First-principles data

We ran PBEsol on tetragonal Zr₃Ni₄Bi₂Sb₂ (I-42m, No. 121) and found that its reciprocal of the direction-averaged inverse hole effective mass is 0.555 m_0.
When the (001) facet of scheelite-type UGeO₄ (film thickness 5.5 Å) is calculated with PBEsol+SOC, the magnetization M is 0.27 μ_B/atom.
We ran r2SCAN+SOC on the (100) facet of tetragonal BaMg₂AuAg (I4mm, No. 107) (film thickness 8.9 Å) and found that its surface formation energy is 0.74 J/m^2.
When the (100) facet of tetragonal LiCdPSe₄ (I-4, No. 82) (film thickness 6.2 Å) is calculated with HISS+SOC, the theoretical energy band gap is 3.43 eV.
When monoclinic Li₃PS₃O (Cm, No. 8) is calculated with PBEsol, the volume is 16.7 Å³/atom.
We ran PET-OMat-S (machine-learned potential) on the V_Ga⁰ defect (site 2 of 2) in orthorhombic ordered BaIn₀.₅Ga₁.₅ (Fmmm, No. 69) (24 atoms per supercell, pure elements as reference) and found that its formation energy E_f is 1.30 eV.
When Bi substituting for Po in Cs2PoBr6 (Fm-3m) (1 in 4) is calculated with r²SCAN, the a-axis lattice constant is 11.13 Å, the mean distance between the dopant and its 6 nearest neighbours is 2.786 Å and the relative variation of the volume per atom is -0.603 %.
We ran r2SCAN+SOC on monoclinic RhAu₃Cu₄ (C2/m, No. 12) (remark: doubtful: it includes the strain energy of another functional's geometry) and found that its formation enthalpy is -0.04 eV/atom.